DFT results

Compound & Symmetry & Method & Magnetic anisotropy constant [MJ/m³] & Magnetic anisotropy energy [meV per magnetic atom] \\
\hline
wurtzite MnO & P63mc & r2SCAN with spin–orbit coupling & 0.10 & 0.017 \\